Ba9Sn4O17 (I-4, no. 82) | HSE06 | calculated band gap: 3.93 eV